Simulation summary

- ordered W0.5Mo0.5Si2 (1 0 0) surface [C2/m, #12], 3.9 Å thick film: DFT (PBEsol) mean distance to the closest neighbouring atom 2.493 Å, z_max − z_min of the slab's atomic positions 2.453 Å, shortest nearest-neighbor distance 2.453 Å
- ordered CdS0.25Se0.75 (0 1 0) surface [Cm, #8], 8.5 Å thick film: DFT (PBEsol) mean distance to the closest neighbouring atom 2.536 Å, z_max − z_min of the slab's atomic positions 6.900 Å, shortest nearest-neighbor distance 2.447 Å
- In2GaSb3 [I-4m2], (100) surface, 4.6 Å film: DFT (PBE) mean distance to the closest neighbouring atom 2.751 Å, z_max − z_min of the slab's atomic positions 3.289 Å, shortest nearest-neighbor distance 2.651 Å
- AuCu2Sn3 [C2/m], (110) surface, 4.1 Å film: DFT (PBEsol) mean distance to the closest neighbouring atom 2.563 Å, z_max − z_min of the slab's atomic positions 2.748 Å, shortest nearest-neighbor distance 2.525 Å
- ordered Hf0.5Ti0.5O2 (0 0 1) surface [C2/m, #12], 6.5 Å thick film: r2SCAN meta-GGA mean distance to the closest neighbouring atom 1.893 Å, z_max − z_min of the slab's atomic positions 4.777 Å, shortest nearest-neighbor distance 1.791 Å
- titanium monosulfide, slab cut parallel to the (10-10) plane, approximately 8 Å thick, with Se on the outermost S sites: DFT (PBE) mean distance to the closest neighbouring atom 2.427 Å, vertical distance between the top and bottom atoms 8.012 Å, nearest-neighbor distance between a substituted site and the rest of the film 2.613 Å
- cuprite (cuprous oxide), (1 1 1) face, 12.2 Å thick film: DFT (PBEsol) mean distance to the closest neighbouring atom 1.840 Å, z_max − z_min of the slab's atomic positions 11.17 Å, shortest nearest-neighbor distance 1.821 Å
- GeTe, (100) film, about 12 Å thick, with Sn for the outermost Ge: rev-vdW-DF2 mean distance to the closest neighbouring atom 2.916 Å, vertical distance between the top and bottom atoms 9.173 Å, nearest-neighbor distance between a substituted site and the rest of the film 2.964 Å
- frohbergite (iron ditelluride), (0 1 0) face, 12.5 Å thick film: DFT (PBE) (remark: doubtful) mean distance to the closest neighbouring atom 2.509 Å, z_max − z_min of the slab's atomic positions 11.31 Å, shortest nearest-neighbor distance 2.426 Å
- InGa2AsSb2 [P3m1], (11-20) surface, 6.5 Å film: DFT (PBEsol) mean distance to the closest neighbouring atom 2.579 Å, z_max − z_min of the slab's atomic positions 4.870 Å, shortest nearest-neighbor distance 2.432 Å
- MoSTe [P3m1], sheet, 2 layers: PBE+D3(BJ) mean distance to the closest neighbouring atom 2.515 Å, vertical distance between the top and bottom atoms 9.822 Å, average interlayer distance d 6.433 Å
- NiCoAl [F-43m], (110) surface, 9.7 Å film: DFT (PBE) mean distance to the closest neighbouring atom 2.325 Å, z_max − z_min of the slab's atomic positions 8.033 Å, shortest nearest-neighbor distance 2.275 Å
- ZrO2, (010) film, about 8 Å thick, with Ti for the outermost Zr: DFT (PBE) mean distance to the closest neighbouring atom 1.958 Å, vertical distance between the top and bottom atoms 6.658 Å, nearest-neighbor distance between a substituted site and the rest of the film 1.795 Å
- platinum palladium silicide PtPdSi2 [Pmc21, #26], (0 1 0) face, 6.0 Å thick film: r2SCAN meta-GGA mean distance to the closest neighbouring atom 2.370 Å, z_max − z_min of the slab's atomic positions 4.671 Å, shortest nearest-neighbor distance 2.343 Å
- ordered Cs0.5Rb0.5 (1 0 0) surface [P4/mmm, #123], 13.9 Å thick film: DFT (PBE) mean distance to the closest neighbouring atom 5.161 Å, z_max − z_min of the slab's atomic positions 11.56 Å, shortest nearest-neighbor distance 5.111 Å
- In2GaAl3As6 [C2/m], (100) surface, 13.6 Å film: DFT-LDA mean distance to the closest neighbouring atom 2.572 Å, z_max − z_min of the slab's atomic positions 11.88 Å, shortest nearest-neighbor distance 2.419 Å